Relaxed structures from a DFT study of interstitial C near the interface of nitrided SiO2 on the polar faces of 4H-SiC

They can include metastable forms and reference structures, such as a clean host or a free molecule. Learned potentials proposed many of the starting structures, and made any amorphous part.

A periodic cell (C84H3N13O62Si122, charge -2, net moment 2 μB), relaxed in r2SCAN:
284
Lattice="11.0972 0 0 -0.4268 11.089 0 -0.4669 -0.38 26.8402" pbc="T T T"
C 7.965 0.658 0.558
C 1.947 2.013 0.723
C 6.384 6.854 0.687
C 3.305 7.269 0.712
C 0.206 7.923 0.703
C 10.063 2.932 0.803
N 7.021 3.489 0.794
N 4.071 4.186 0.845
N 4.948 1.35 0.939
C 1.185 5.039 0.87
N 8.392 8.823 0.907
N 5.372 9.602 0.912
N 10.519 10.961 0.915
N 9.194 5.818 0.997
N 2.416 10.23 0.968
Si 9.694 1.124 1.317
Si 6.635 1.86 1.341
Si 5.006 7.897 1.345
Si 1.986 8.523 1.346
Si 10.046 9.288 1.304
Si 7.087 10.007 1.27
Si 1.539 0.306 1.375
Si 3.676 2.553 1.355
Si 0.71 3.313 1.422
Si 8.649 4.125 1.387
Si 2.959 5.47 1.402
Si 8.045 7.117 1.397
Si 4.099 10.757 1.385
Si -0.196 6.221 1.463
C 9.656 1.125 3.225
C 6.678 1.853 3.232
C 4.964 7.792 3.244
C 1.975 8.482 3.248
C 10.114 9.23 3.226
C 7.106 10.025 3.205
C 1.552 0.366 3.271
C 3.675 2.589 3.254
C 0.707 3.324 3.297
C 8.767 4.078 3.268
C 2.868 5.546 3.28
C -0.151 6.273 3.318
C 7.96 7.065 3.28
C 4.107 10.732 3.277
C 5.829 4.84 3.386
Si 5.408 3.148 3.847
Si 8.816 10.478 3.849
Si 6.249 0.143 3.878
Si 3.262 0.875 3.898
Si 0.273 1.597 3.887
Si 8.367 2.351 3.876
Si 2.428 3.826 3.902
Si 10.494 4.545 3.898
Si 7.477 5.322 3.886
Si 4.593 6.033 3.877
Si 1.575 6.762 3.894
Si 9.663 7.528 3.905
Si 6.676 8.291 3.871
Si 3.687 9.003 3.888
Si 0.705 9.726 3.883
C 6.256 0.131 5.79
C 3.267 0.871 5.8
C 0.279 1.6 5.787
C 8.388 2.347 5.784
C 5.406 3.074 5.785
C 2.426 3.83 5.8
C 10.522 4.559 5.795
C 7.557 5.328 5.809
C 4.543 6.074 5.806
C 1.566 6.781 5.799
C 9.672 7.533 5.801
C 6.678 8.276 5.789
C 3.687 9.005 5.798
C 0.709 9.729 5.789
C 8.818 10.474 5.766
Si 1.563 0.366 6.399
Si 9.666 1.108 6.389
Si 6.678 1.86 6.407
Si 3.715 2.599 6.404
Si 0.716 3.332 6.398
Si 8.808 4.086 6.4
Si 5.832 4.822 6.373
Si 2.861 5.562 6.411
Si -0.148 6.294 6.399
Si 7.963 7.037 6.417
Si 4.97 7.774 6.419
Si 1.988 8.502 6.423
Si 10.1 9.251 6.411
Si 7.109 9.991 6.406
Si 4.121 10.728 6.414
C 1.57 0.361 8.29
C 9.675 1.1 8.281
C 6.693 1.858 8.314
C 3.717 2.601 8.299
C 0.721 3.333 8.294
C 8.815 4.081 8.287
C 5.835 4.818 8.303
C 2.862 5.556 8.305
C -0.146 6.301 8.292
C 7.969 7.043 8.324
C 4.98 7.776 8.326
C 1.991 8.503 8.333
C 10.105 9.255 8.316
C 7.114 9.991 8.313
C 4.127 10.725 8.323
Si -0.13 -0.11 8.935
Si 7.972 0.627 8.935
Si 4.985 1.366 8.94
Si 2.023 2.077 8.888
Si 10.08 2.834 8.868
Si 7.114 3.592 8.929
Si 4.136 4.325 8.943
Si 1.152 5.089 8.892
Si 9.254 5.799 8.931
Si 6.259 6.538 8.941
Si 8.398 8.767 8.944
Si 3.277 7.272 8.959
Si 0.279 8.014 8.953
Si 5.408 9.491 8.951
Si 2.418 10.23 8.956
C 10.081 2.83 10.725
C 7.981 0.63 10.843
C 4.985 1.363 10.846
C 2.038 2.064 10.759
C 7.13 3.594 10.838
C 1.159 5.101 10.764
C 9.266 5.797 10.845
C 8.408 8.776 10.848
C -0.116 -0.102 10.85
C 4.142 4.325 10.868
C 6.269 6.54 10.851
C 3.273 7.266 10.877
C 0.273 8.012 10.873
C 5.407 9.481 10.862
C 2.417 10.224 10.879
Si 0.726 3.33 11.161
Si 9.703 1.139 11.443
Si 6.693 1.87 11.449
Si 8.859 4.059 11.44
Si 7.984 7.043 11.446
Si 1.585 0.391 11.508
Si 3.7 2.597 11.47
Si 5.86 4.818 11.488
Si 2.841 5.536 11.5
Si -0.125 6.271 11.496
Si 4.981 7.746 11.502
Si 1.98 8.49 11.499
Si 10.113 9.277 11.486
Si 7.114 9.996 11.465
Si 4.135 10.724 11.473
C 0.735 3.323 12.888
C 9.725 1.166 13.347
C 6.683 1.88 13.325
C 8.001 7.053 13.318
C 3.689 2.608 13.389
C 8.902 4.044 13.364
C 5.908 4.828 13.414
C 4.969 7.718 13.434
C 1.969 8.481 13.39
C 10.114 9.309 13.404
C 7.11 10.005 13.359
C 4.137 10.71 13.37
C 1.593 0.413 13.512
C 2.827 5.498 13.45
C -0.124 6.247 13.461
Si 0.358 1.833 13.912
Si 8.406 2.354 13.936
Si 2.212 3.731 13.906
Si -0.374 4.377 13.911
Si 7.671 5.325 13.941
Si 3.686 8.981 13.946
Si 6.257 0.157 13.964
Si 3.336 0.886 14.027
Si 5.424 3.125 14.008
Si 9.682 7.577 13.97
Si 6.7 8.259 13.987
Si 8.805 10.55 13.961
Si 4.556 5.957 14.08
Si 1.573 6.73 14.108
Si 0.721 9.74 14.089
C 0.732 3.292 15.21
H 6.718 8.25 15.469
O 8.392 2.192 15.578
O 7.994 5.436 15.555
O 3.497 8.949 15.572
O 8.557 10.739 15.599
N 6.308 0.408 15.712
O 3.647 0.97 15.655
O 4.569 5.676 15.727
N 9.532 7.76 15.685
N 5.385 3.103 15.774
N 0.748 9.429 15.84
N 1.656 6.8 15.892
Si 7.93 0.757 16.216
Si 5.067 1.465 16.32
H 0.715 3.267 16.299
Si 2.15 8.445 16.325
Si 9.033 6.301 16.448
O 10.406 5.438 16.738
Si -0.604 8.763 16.718
Si 5.039 4.494 16.767
Si 0.653 6.258 17.228
O 6.167 5.172 17.733
O 7.936 0.887 17.793
O 8.28 6.753 17.771
O 0.063 7.69 17.752
O 2.617 8.446 17.85
O 9.748 9.669 17.832
O 4.936 1.514 17.937
O 3.962 3.927 17.881
Si 6.932 6.342 18.548
O 1.23 5.656 18.638
O 6.027 7.682 18.68
O 0.374 0.584 18.779
Si 4.045 2.584 18.812
O 2.561 1.974 19.003
Si 10.058 10.451 19.213
Si 7.675 0.415 19.314
O 6.095 10.35 19.343
Si 2.539 8.836 19.406
O 2.167 10.409 19.454
Si 1.775 0.714 19.596
Si 5.622 8.835 19.749
O 9.075 -0.197 19.795
O 7.505 5.822 19.956
O 4.035 8.746 20.001
O 10.234 6.192 20.133
Si 0.782 6.329 20.104
O 1.521 7.802 20.134
O 7.48 1.769 20.164
O 4.681 2.791 20.264
O -0.339 9.768 20.539
Si 8.879 5.551 20.787
O 8.96 3.927 20.93
O 6.363 8.436 21.12
O 1.391 0.85 21.171
Si 7.954 2.735 21.398
O 1.286 5.589 21.445
Si 5.151 2.589 21.815
Si 0.216 10.638 21.829
O 6.573 3.378 21.954
O 7.551 10.545 22.131
O 5.498 1.031 22.153
O 8.677 6.253 22.213
O 8.724 1.877 22.536
Si 6.656 9.253 22.476
O 10.512 -0.013 22.748
O 4.007 2.995 22.822
O 1.268 9.877 22.785
Si 8.983 0.351 23.023
Si 1.429 5.661 23.085
O 5.282 9.752 23.139
O 7.517 8.321 23.436
Si 5.269 0.174 23.512
Si 7.862 6.755 23.496
O 2.319 6.971 23.465
O 1.967 4.285 23.652
O 6.509 5.916 23.659
O 3.709 0.172 23.845
O -0.024 5.996 23.758
O 4.091 5.149 24.204
Si 2.009 10.337 24.171
Si 3.457 3.607 24.251
O 8.656 -0.009 24.579
Si 5.295 6.042 24.715
O 4.661 7.554 24.689
O 6.151 0.683 24.78
O 8.74 6.621 24.819
Si 3.036 7.548 24.787
O 2.511 9.053 24.98
O 1.44 0.093 25.105
O 2.523 2.487 25.076
Si 10.19 6.004 25.102
O -0.157 2.084 25.212
O 8.208 2.321 25.337
O 4.81 3.172 25.36
Si 7.588 0.802 25.526
O 9.899 4.438 25.468
Si 1.346 1.619 25.672
Si 9.666 2.874 25.824
O 2.639 6.69 26.124
O -0.22 7.09 26.139
C 5.659 5.596 26.454
H 0.769 4.645 26.619
Si 5.154 3.86 26.778

A periodic cell (C84H3N13O62Si122, charge -4), relaxed in r2SCAN:
284
Lattice="11.0972 0 0 -0.4268 11.089 0 -0.4669 -0.38 26.8402" pbc="T T T"
C 7.974 0.649 0.566
C 1.958 2.017 0.725
C 6.388 6.811 0.714
C 3.31 7.27 0.7
C 0.21 7.926 0.71
C 10.069 2.93 0.814
N 7.031 3.475 0.803
N 4.099 4.189 0.838
N 4.955 1.355 0.947
C 1.197 5.042 0.874
N 8.412 8.825 0.917
N 5.369 9.623 0.912
N 10.532 10.965 0.926
N 9.214 5.813 1.01
N 2.422 10.235 0.975
Si 9.7 1.122 1.319
Si 6.639 1.865 1.345
Si 3.7 2.572 1.345
Si 5.065 7.857 1.292
Si 2.001 8.519 1.338
Si 10.048 9.286 1.311
Si 7.089 9.98 1.259
Si 1.55 0.309 1.378
Si 0.72 3.318 1.421
Si 8.635 4.136 1.379
Si 2.994 5.469 1.38
Si 7.995 7.081 1.387
Si 4.112 10.76 1.388
Si -0.195 6.221 1.463
C 9.662 1.123 3.233
C 6.684 1.844 3.245
C 4.973 7.794 3.241
C 1.983 8.483 3.249
C 10.126 9.232 3.239
C 7.113 10.02 3.21
C 1.56 0.367 3.279
C 3.682 2.587 3.26
C 0.716 3.325 3.301
C 8.772 4.076 3.273
C 2.88 5.545 3.275
C -0.141 6.274 3.325
C 7.975 7.066 3.298
C 4.112 10.733 3.287
C 5.834 4.821 3.453
Si 8.82 10.473 3.848
Si 6.257 0.134 3.878
Si 3.27 0.876 3.898
Si 0.279 1.597 3.885
Si 8.37 2.351 3.875
Si 5.413 3.134 3.859
Si 2.441 3.828 3.896
Si 10.498 4.547 3.894
Si 7.487 5.324 3.886
Si 4.604 6.038 3.867
Si 1.587 6.759 3.886
Si 9.666 7.528 3.905
Si 6.681 8.283 3.861
Si 3.704 8.996 3.879
Si 0.715 9.724 3.881
C 6.263 0.124 5.798
C 3.271 0.868 5.808
C 0.284 1.599 5.792
C 8.393 2.344 5.792
C 5.409 3.056 5.802
C 2.435 3.829 5.804
C 10.529 4.557 5.798
C 7.571 5.326 5.82
C 4.546 6.076 5.812
C 1.573 6.779 5.801
C 9.683 7.532 5.811
C 6.684 8.271 5.795
C 3.692 9.004 5.803
C 0.717 9.728 5.795
C 8.824 10.471 5.772
Si 5.838 4.817 6.348
Si 1.569 0.363 6.399
Si 9.671 1.105 6.389
Si 6.682 1.851 6.411
Si 3.72 2.593 6.408
Si 0.724 3.331 6.395
Si 8.815 4.084 6.401
Si 2.869 5.561 6.409
Si -0.14 6.292 6.398
Si 7.971 7.035 6.415
Si 4.976 7.773 6.416
Si 1.996 8.5 6.419
Si 10.107 9.248 6.41
Si 7.114 9.984 6.403
Si 4.126 10.724 6.413
C 1.576 0.359 8.296
C 9.681 1.097 8.287
C 6.701 1.854 8.323
C 3.72 2.599 8.308
C 0.726 3.33 8.298
C 8.822 4.078 8.294
C 5.84 4.815 8.302
C 2.866 5.553 8.311
C -0.139 6.297 8.298
C 7.975 7.041 8.331
C 4.986 7.774 8.331
C 1.996 8.501 8.336
C 10.111 9.253 8.323
C 7.12 9.988 8.318
C 4.132 10.723 8.329
Si -0.124 -0.112 8.938
Si 7.978 0.623 8.937
Si 4.99 1.364 8.94
Si 2.026 2.077 8.893
Si 10.087 2.832 8.871
Si 7.118 3.591 8.927
Si 4.143 4.324 8.942
Si 1.158 5.085 8.896
Si 9.259 5.797 8.932
Si 6.264 6.534 8.938
Si 8.403 8.765 8.945
Si 3.283 7.27 8.958
Si 0.284 8.012 8.953
Si 5.414 9.489 8.952
Si 2.423 10.226 8.956
C 10.088 2.829 10.732
C 7.986 0.626 10.847
C 4.991 1.362 10.85
C 2.041 2.064 10.767
C 7.135 3.594 10.841
C 1.163 5.098 10.772
C 9.271 5.795 10.85
C -0.111 -0.102 10.858
C 4.146 4.323 10.873
C 6.273 6.539 10.855
C 3.278 7.264 10.88
C 0.278 8.012 10.876
C 8.413 8.775 10.854
C 5.412 9.481 10.867
C 2.421 10.22 10.881
Si 0.731 3.328 11.171
Si 9.705 1.14 11.447
Si 6.7 1.869 11.448
Si 8.864 4.055 11.443
Si 7.989 7.041 11.446
Si 1.593 0.39 11.512
Si 3.702 2.594 11.473
Si 5.865 4.817 11.486
Si 2.844 5.535 11.502
Si -0.119 6.269 11.498
Si 4.984 7.746 11.502
Si 1.985 8.487 11.5
Si 10.118 9.275 11.487
Si 7.118 9.995 11.466
Si 4.137 10.722 11.474
C 0.738 3.316 12.902
C 6.684 1.877 13.327
C 8.004 7.051 13.323
C 9.725 1.164 13.352
C 3.692 2.605 13.393
C 8.905 4.042 13.37
C 5.911 4.825 13.417
C 4.972 7.714 13.438
C 1.971 8.478 13.396
C 10.118 9.306 13.41
C 7.114 10.002 13.364
C 4.14 10.705 13.375
C 1.598 0.41 13.515
C 2.83 5.496 13.453
C -0.121 6.244 13.464
Si 0.359 1.823 13.93
Si 8.408 2.352 13.93
Si 2.218 3.729 13.917
Si -0.372 4.375 13.918
Si 7.673 5.322 13.941
Si 3.689 8.976 13.945
Si 6.258 0.154 13.962
Si 3.34 0.882 14.021
Si 5.425 3.121 14.007
Si 9.687 7.574 13.967
Si 6.703 8.255 13.987
Si 8.809 10.55 13.965
Si 4.558 5.955 14.078
Si 1.574 6.725 14.107
Si 0.725 9.74 14.092
C 0.734 3.288 15.223
H 6.721 8.245 15.47
O 8.39 2.192 15.577
O 7.988 5.435 15.561
O 3.501 8.936 15.576
O 8.552 10.738 15.605
N 6.307 0.405 15.713
O 3.645 0.966 15.656
O 4.569 5.675 15.73
N 9.538 7.757 15.686
N 5.387 3.101 15.776
N 0.756 9.424 15.848
N 1.651 6.79 15.899
Si 7.927 0.759 16.215
Si 5.065 1.462 16.314
H 0.717 3.266 16.313
Si 2.153 8.432 16.326
Si 9.025 6.304 16.449
Si -0.599 8.76 16.717
Si 5.038 4.492 16.765
O 10.392 5.439 16.762
Si 0.647 6.255 17.237
O 6.158 5.178 17.736
O 7.927 0.899 17.792
O 8.259 6.773 17.761
O 0.064 7.691 17.758
O 9.747 9.665 17.83
O 4.934 1.508 17.931
O 3.963 3.923 17.881
O 2.624 8.428 17.853
Si 6.919 6.355 18.547
O 1.221 5.654 18.648
O 6.007 7.691 18.682
O 0.359 0.59 18.766
Si 4.04 2.575 18.806
O 2.552 1.968 18.971
Si 10.049 10.454 19.207
Si 7.662 0.424 19.313
O 6.08 10.361 19.331
Si 2.53 8.832 19.407
O 2.148 10.405 19.429
Si 1.764 0.714 19.577
O 9.062 -0.197 19.779
Si 5.614 8.847 19.757
O 7.494 5.838 19.951
O 4.025 8.761 20.009
O 10.216 6.196 20.123
Si 0.766 6.326 20.116
O 1.51 7.801 20.135
O 7.47 1.776 20.161
O 4.667 2.762 20.26
O -0.347 9.784 20.536
Si 8.862 5.563 20.795
O 8.932 3.935 20.915
O 1.389 0.862 21.149
O 6.374 8.46 21.115
Si 7.926 2.749 21.401
O 1.256 5.586 21.454
Si 5.121 2.581 21.827
Si 0.208 10.661 21.827
O 6.539 3.386 21.943
O 7.548 10.581 22.11
O 5.501 1.032 22.169
O 8.667 6.256 22.215
O 8.703 1.904 22.539
Si 6.683 9.27 22.477
O 10.502 0.032 22.727
O 3.946 2.962 22.797
O 1.258 9.9 22.775
Si 8.97 0.377 23.025
Si 1.396 5.663 23.108
O 5.309 9.756 23.143
O 7.604 8.365 23.401
Si 5.275 0.169 23.531
Si 7.824 6.768 23.492
O 2.264 6.987 23.461
O 6.421 6.035 23.557
O 1.934 4.289 23.668
O 3.713 0.15 23.846
O -0.066 5.995 23.76
O 4.098 5.145 24.089
Si 3.46 3.62 24.248
Si 1.994 10.341 24.178
O 8.647 -0.007 24.57
Si 5.262 6.045 24.735
O 4.606 7.572 24.66
O 6.153 0.678 24.795
O 8.693 6.588 24.812
Si 3.002 7.547 24.787
O 2.456 9.05 24.981
O 1.423 0.104 25.095
O 2.506 2.486 25.053
Si 10.15 6.002 25.113
O -0.167 2.079 25.217
O 8.212 2.312 25.34
O 4.785 3.162 25.329
Si 7.589 0.798 25.549
O 9.896 4.43 25.471
Si 1.342 1.63 25.677
Si 9.662 2.873 25.841
O 2.571 6.698 26.113
O -0.263 7.1 26.137
C 5.696 5.583 26.374
H 0.772 4.65 26.622
Si 5.215 3.927 26.709

A periodic cell (C84H3N13O62Si122), relaxed in r2SCAN:
284
Lattice="11.0972 0 0 -0.4268 11.089 0 -0.4669 -0.38 26.8402" pbc="T T T"
C 7.973 0.693 0.559
C 2.016 2.064 0.713
C 3.322 7.308 0.698
C 0.21 7.939 0.667
C 10.112 2.923 0.825
C 6.309 6.593 0.774
N 4.995 1.391 0.931
C 1.202 5.061 0.864
N 8.391 8.805 0.943
N 5.385 9.584 0.938
N 2.442 10.261 0.948
N 10.541 10.975 0.91
N 7.087 3.626 0.96
N 4.178 4.299 0.96
N 9.225 5.84 1.024
Si 9.717 1.128 1.331
Si 1.995 8.557 1.31
Si 10.054 9.293 1.305
Si 7.097 10.01 1.275
Si 1.571 0.333 1.372
Si 6.671 1.913 1.352
Si 3.747 2.602 1.361
Si 0.752 3.333 1.43
Si 8.767 4.142 1.442
Si 5.831 4.81 1.387
Si 2.933 5.529 1.419
Si 8.037 7.107 1.425
Si 5.012 7.895 1.395
Si 4.126 10.775 1.387
Si -0.17 6.255 1.468
C 9.676 1.136 3.23
C 6.703 1.872 3.244
C 1.992 8.503 3.22
C 10.132 9.245 3.221
C 7.124 10.039 3.207
C 1.573 0.39 3.26
C 3.704 2.609 3.258
C 0.738 3.342 3.297
C 8.822 4.097 3.306
C 5.849 4.856 3.273
C 2.876 5.579 3.291
C -0.126 6.296 3.319
C 7.972 7.07 3.295
C 4.981 7.801 3.267
C 4.128 10.754 3.272
Si 6.269 0.155 3.889
Si 3.278 0.889 3.904
Si 0.293 1.613 3.893
Si 8.4 2.361 3.897
Si 5.42 3.112 3.889
Si 2.445 3.843 3.914
Si 10.54 4.57 3.926
Si 7.546 5.34 3.924
Si 4.575 6.075 3.916
Si 1.585 6.798 3.909
Si 9.687 7.547 3.914
Si 6.698 8.314 3.893
Si 3.694 9.029 3.892
Si 0.722 9.746 3.879
Si 8.835 10.491 3.859
C 6.269 0.149 5.791
C 3.283 0.888 5.796
C 0.294 1.616 5.785
C 8.406 2.359 5.789
C 5.426 3.108 5.784
C 2.44 3.846 5.798
C 10.542 4.578 5.806
C 7.549 5.333 5.806
C 4.573 6.07 5.801
C 1.582 6.801 5.801
C 9.683 7.545 5.8
C 6.692 8.293 5.792
C 3.7 9.018 5.792
C 0.725 9.745 5.779
C 8.833 10.486 5.765
Si 1.576 0.38 6.405
Si 9.684 1.118 6.4
Si 6.7 1.872 6.419
Si 3.722 2.614 6.413
Si 0.73 3.344 6.412
Si 8.826 4.093 6.41
Si 5.846 4.833 6.427
Si 2.869 5.573 6.42
Si -0.133 6.312 6.415
Si 7.974 7.057 6.427
Si 4.987 7.794 6.426
Si 2 8.522 6.433
Si 10.114 9.266 6.417
Si 7.124 10.01 6.418
Si 4.134 10.743 6.423
C 1.578 0.373 8.285
C 9.684 1.113 8.28
C 6.7 1.872 8.31
C 3.728 2.613 8.293
C 0.731 3.345 8.293
C 8.822 4.097 8.284
C 5.843 4.83 8.315
C 2.871 5.571 8.3
C -0.138 6.316 8.293
C 7.977 7.052 8.319
C 4.986 7.785 8.317
C 1.999 8.519 8.329
C 10.115 9.267 8.312
C 7.122 10.004 8.31
C 4.134 10.737 8.319
Si -0.122 -0.098 8.941
Si 7.981 0.638 8.94
Si 4.992 1.376 8.945
Si 2.029 2.087 8.892
Si 10.088 2.846 8.873
Si 7.126 3.601 8.941
Si 1.158 5.102 8.897
Si 9.263 5.812 8.939
Si 8.407 8.78 8.947
Si 4.139 4.336 8.953
Si 6.267 6.554 8.951
Si 3.282 7.287 8.964
Si 0.286 8.029 8.959
Si 5.414 9.504 8.953
Si 2.424 10.243 8.961
C 10.081 2.842 10.723
C -0.115 -0.091 10.847
C 7.983 0.64 10.838
C 4.987 1.373 10.84
C 2.039 2.075 10.754
C 7.133 3.604 10.837
C 1.16 5.112 10.759
C 9.267 5.807 10.842
C 6.27 6.551 10.847
C 8.41 8.785 10.841
C 4.142 4.335 10.862
C 3.274 7.277 10.871
C 0.274 8.024 10.868
C 5.409 9.49 10.854
C 2.418 10.236 10.873
Si 0.727 3.341 11.162
Si 9.704 1.15 11.445
Si 6.695 1.879 11.449
Si 8.86 4.07 11.447
Si 7.985 7.053 11.447
Si 1.584 0.401 11.509
Si 3.699 2.607 11.469
Si 5.86 4.828 11.486
Si 2.84 5.546 11.498
Si -0.126 6.282 11.498
Si 4.981 7.758 11.502
Si 1.979 8.502 11.497
Si 10.113 9.286 11.486
Si 7.115 10.005 11.463
Si 4.135 10.732 11.47
C 0.729 3.333 12.887
C 9.721 1.175 13.345
C 6.68 1.887 13.318
C 7.993 7.062 13.312
C 7.108 10.012 13.35
C 3.683 2.615 13.378
C 8.896 4.054 13.368
C 5.899 4.835 13.401
C 2.82 5.507 13.435
C 4.964 7.727 13.425
C 1.964 8.49 13.382
C 10.108 9.316 13.397
C 4.133 10.716 13.36
C 1.586 0.42 13.501
C -0.133 6.257 13.452
Si 0.354 1.843 13.911
Si 8.401 2.362 13.937
Si 2.208 3.74 13.901
Si -0.379 4.387 13.914
Si 7.656 5.335 13.935
Si 3.68 8.987 13.941
Si 6.253 0.162 13.953
Si 3.328 0.891 14.011
Si 5.418 3.13 13.996
Si 9.671 7.587 13.969
Si 6.694 8.268 13.983
Si 8.801 10.557 13.956
Si 4.546 5.966 14.065
Si 1.562 6.736 14.09
Si 0.714 9.747 14.082
C 0.731 3.304 15.208
H 6.707 8.262 15.464
O 3.632 0.967 15.635
O 8.384 2.193 15.578
O 7.942 5.457 15.551
O 3.484 8.946 15.566
O 8.554 10.741 15.593
N 6.301 0.406 15.697
O 4.543 5.677 15.706
N 9.499 7.78 15.682
N 5.373 3.1 15.757
N 0.734 9.43 15.831
N 1.629 6.796 15.869
Si 7.921 0.755 16.206
Si 5.054 1.458 16.293
H 0.716 3.278 16.297
Si 2.131 8.438 16.305
Si 8.978 6.324 16.444
Si 5.003 4.489 16.739
O 10.35 5.446 16.707
Si -0.624 8.776 16.712
Si 0.608 6.252 17.182
O 6.113 5.163 17.723
O 0.029 7.68 17.733
O 7.918 0.867 17.786
O 3.902 3.916 17.829
O 8.21 6.773 17.765
O 2.588 8.413 17.832
O 9.761 9.686 17.843
O 4.893 1.496 17.905
Si 6.858 6.346 18.531
O 1.163 5.643 18.603
Si 3.982 2.568 18.742
O 5.93 7.668 18.684
O 0.252 0.652 18.855
O 2.498 1.975 18.967
Si 9.997 10.457 19.24
Si 7.609 0.369 19.284
O 6.001 10.338 19.306
Si 2.45 8.842 19.369
O 2.044 10.407 19.376
Si 1.702 0.732 19.581
Si 5.515 8.835 19.732
O 8.55 10.803 19.8
O 7.417 5.808 19.942
Si 0.668 6.354 20.019
O 3.928 8.775 20.006
O 10.128 6.188 20.075
O 1.421 7.812 20.101
O 7.409 1.713 20.154
O 4.641 2.764 20.191
O -0.385 9.798 20.579
Si 8.796 5.508 20.739
O 8.897 3.879 20.865
O 6.222 8.453 21.124
O 1.409 0.856 21.185
Si 7.9 2.694 21.357
O 1.146 5.622 21.395
Si 5.11 2.553 21.716
Si 0.204 10.664 21.847
O 6.513 3.346 21.916
O 5.449 1.019 22.139
O 8.613 6.143 22.2
O 7.554 10.453 22.162
O 8.647 1.839 22.52
Si 6.603 9.196 22.489
O 3.898 3.02 22.665
O 10.509 0.03 22.782
O 1.264 9.911 22.817
Si 8.955 0.322 23.011
Si 1.175 5.782 23
O 5.302 9.76 23.265
O 7.408 8.159 23.375
Si 5.279 0.197 23.526
Si 7.751 6.602 23.464
O 1.814 7.159 23.528
O 2.008 4.55 23.593
O 6.456 5.642 23.591
O -0.267 5.82 23.706
O 3.716 0.246 23.851
Si 3.216 3.588 24.004
O 4.265 6.953 23.98
Si 2.062 10.35 24.165
O 8.616 -0.017 24.578
Si 5.198 5.771 24.585
Si 2.903 7.506 24.656
O 6.126 0.822 24.779
O 4.397 4.385 24.775
O 8.591 6.501 24.83
O 2.714 9.078 24.917
O 2.564 2.506 25.005
Si 10.064 5.967 25.116
O 1.514 0.086 25.153
O -0.101 2.108 25.216
O 8.231 2.325 25.37
Si 7.581 0.818 25.521
O 9.891 4.418 25.568
Si 1.387 1.617 25.677
O 6.178 7.691 25.815
Si 9.693 2.851 25.851
O 2.838 6.718 26.094
O -0.267 7.073 26.09
C 5.829 6.561 26.158
H 0.777 4.678 26.614
